Simulation summary

amorphous-phase InGaZnO4, O atom (bonded to 2 Ga and 1 Zn; 2.73 Å from the defect) at an O vacancy holding one H (charge -1; as H on metal; the missing O was bonded to 1 In, 1 Ga and 1 Zn; nearest metals In at 1.5 Å, Ga at 1.6 Å, Ga at 2.6 Å, Ga at 3.5 Å and Ga at 3.6 Å); HSE06 on r2SCAN geometries (remark: such values missed their lab check; a learned potential made the glass; the structure isn't a minimum in HSE06; metals trap two of the electrons, and in HSE06 such forms are almost never as stable as charge +1); ¹⁷O C_Q 4.33 MHz